{"compound": "fluorinated monoclinic HfO2(001), with 7.6 bridging F per nm²", "system": "F atom (in F3Si; bonded to Si, and to Hf of the surface) of reacted SiF4 (split into F3Si (on Hf and O) and F (on Hf)), coverage 0.95 per nm²", "method": "HSE06 ΔSCF on r2SCAN+rVV10 geometries", "remark": "not checked against measurements; one of several forms of this termination; the surface is metastable, as it has a lower form; other products may be lower", "core-level F 1s binding-energy shift (relative to F bonded to Si in gaseous SiF4) [eV]": -0.81}
{"compound": "zinc-blende GaAs", "space_group": "F-43m", "system": "Si on As's site next to a vacancy of As, net spin 1 μB at charge +1 and 0 μB at charge 0", "method": "DFT-HSE06", "remark": "one charge is never the lowest (negative U); other motions may carry the capture; one vibration describes it poorly; from an extrapolated curve; such barriers missed their lab check, and real ones can be far lower", "Marcus capture barrier (electron capture at charge +1) [eV]": 0.11}
{"compound": "H3O⁺-mediated Si–O bond hydrolysis in SiF3–OSi(OH)3 (SiO2 cluster model) in aqueous solution", "system": "with 2 extra explicit water molecules and 1 M etchant, via an associative route", "method": "PBE0-D3(BJ)/SMD//B3LYP-D4", "remark": "this method missed its lab check; the change with temperature is unreliable; probably too high, as the hydronium must stay beside the bond", "log10 of the Eyring rate per bond in s⁻¹ (80 °C, 1 mol/L of etchant)": -0.5, "log10 of the Eyring rate per bond in s⁻¹ (160 °C, 1 mol/L of etchant)": 0.0}
{"compound": "alpha-Ge", "system": "complex formed by substitutional In and substitutional N (InGe–NGe), at the measured lattice, charge -1, spin 1/2, about C3v symmetry, nucleus: Ge with 4 Ge at 2.45 to 2.46 Å, 8.27 Å from the atom with the most spin, mean of 6 alike", "method": "r2SCAN on HSE06 geometries", "remark": "the cell is far too small for this state; sensitive to the k-mesh; the isotropic part lacks core polarization", "isotropic ⁷³Ge hyperfine coupling a [MHz]": -14.2, "axial ⁷³Ge hyperfine coupling b (A∥ = a + 2b) [MHz]": -0.32}
{"compound": "the reaction SiCH3* → CH3* + Si* on Sc/Si-terminated ScSi(010) (axes c < a < b)", "method": "optB88-vdW//rev-vdW-DF2", "remark": "the same calculation in rev-vdW-DF2 missed its lab check", "activation barrier from the adsorbed reactant [eV]": 0.53}
{"compound": "an O vacancy with added 2 H near the interface of SiO2 on 4H-SiC(11-20)", "system": "0.6 Å into the amorphous SiO2 from interface 1", "method": "HISS", "remark": "one site in one model; the passivant doesn't stay bonded at the defect; the defect moves or rebonds away from this site; the same calculation in HSE06 missed its lab check", "transition level above valence band of 4H-SiC (+1/0) [eV]": 1.51}
{"compound": "amorphous La2Hf2O7", "system": "reaction Hf-O + NH3 → Hf-NH2 + H-O of one molecule with one Hf-O bond, at one 2.03 Å bond picked for a low transition state, with the attacked Hf bonded to 6 O, and the leaving O to 1 Hf and 3 La at angles of 87°, 95° and 96° to the bond", "method": "r2SCAN+rVV10", "remark": "this method missed its lab check on reaction energies; a learned potential made the glass; other bonds change too; the search is unsure in glasses with a metal; the attacked bond doesn't fully break", "reaction energy (from the free gas and the empty glass, negative if favourable) [eV]": 0.31}
{"compound": "second transition state in the aqueous cleavage of the Si-N bond of SiF3-NHSi(NH2)3 (a cluster model of silicon nitride) by water", "system": "3 further explicit waters, in pure water, associative path; at this point: H transfer", "method": "B3LYP-D4/C-PCM", "Si-N distance (bond to the leaving group) [Å]": 1.727, "magnitude of the imaginary frequency [cm-1]": 568}
{"compound": "amorphous InGaZnO_x (In/Ga/Zn molar ratio 1/4/1)", "system": "O atom (bonded to 2 Ga and 1 Zn; 3.54 Å from the defect) at interstitial H (charge -1; as a hydroxyl; nearest metals Ga at 2.4 Å, Zn at 2.5 Å, Ga at 2.8 Å, In at 2.8 Å and Zn at 3.0 Å)", "method": "LAK on r2SCAN geometries", "remark": "such values missed their lab check; a learned potential made the glass; metals trap two of the electrons, and in HSE06 such forms are almost never as stable as charge +1", "quadrupole coupling C_Q of ¹⁷O [MHz]": 5.48}
{"compound": "aqueous [Ba(C6H4O2)(H2O)6]", "system": "dodecahedral, singlet, ligand bound by 2 phenolic O; ligand, in any protonation state: catecholate", "method": "ωB97M-V/SMD//B3LYP-D4 with 12 explicit outer waters", "total intrinsic atomic orbital charge on the outer waters [e]": 0.02}
{"compound": "gaseous RhCl4", "system": "name: rhodium tetrachloride", "method": "binary-encounter-Bethe (BEB) theory on G0W0 levels//ωB97X-D3(BJ)", "remark": "not checked against measurements", "electron-impact ionization rate coefficient (Maxwellian electrons, kT = 2 eV) [m³/s]": 3.6e-16, "electron-impact ionization rate coefficient (Maxwellian electrons, kT = 3 eV) [m³/s]": 3.4e-15, "electron-impact ionization rate coefficient (Maxwellian electrons, kT = 5 eV) [m³/s]": 2.4e-14, "electron-impact ionization rate coefficient (Maxwellian electrons, kT = 10 eV) [m³/s]": 1.3e-13}
{"compound": "gas-phase dissociative electron attachment e⁻ + LaCp2(SH) → LaCp(SH) + Cp⁻", "method": "B2GP-PLYP-D3(BJ)//ωB97X-D3(BJ)", "remark": "not checked against measurements", "thermochemical threshold energy at 0 K [eV]": 2.81}